Computed values

According to rev-vdW-DF2, the reaction Rh(cyclo[CCHCHCHCH])(CO)2* → Rh(CO)2* + cyclo[CCHCHCHCH]* on Rh(211) (remark: the saddle has no imaginary mode on a rigid slab; the barrier may be too low, as DFT didn't follow the whole path) has a rhodium-carbon distance in the activated complex (bond being broken) of 2.85 Å, a net charge on the adsorbate at the saddle point (Bader partitioning) of -0.69 e and an E_ZPE(TS) − E_ZPE(IS) of -0.02 eV.